Calculated properties

Q: What does DFT (LDA) give for the (111) face of vacancy-ordered double perovskite rubidium hexachlorotitanate(IV) (Fm-3m) (thickness t = 17.7 Å) (remark: doubtful: it includes the strain energy of another functional's geometry)?
A: The surface energy is 0.11 J/m2.

Q: What does optB88-vdW give for a neutral vacancy on the sulfur sublattice (next to 3 W) in WTaS4 (P-6m2) (24-atom simulation cell, with respect to the elemental phases) (remark: doubtful: it includes the strain energy of another functional's geometry)?
A: The formation energy is 3.84 eV.

Task: estimate the DFT-PBE result for a neutral vacancy on the oxygen sublattice (site 5 of 6) in ordered Mg0.5Cd0.5SnO3 (Cm) (30-atom simulation cell, with respect to the elemental phases).
Answer: formation energy 3.80 eV

Q: What does MACE-MPA-0 (machine-learned potential) give for a neutral As vacancy (next to 3 Al and 1 In) in In2GaAl2As5 (Cm) (30-atom cell, from the pure elements)?
A: The formation energy is 2.86 eV.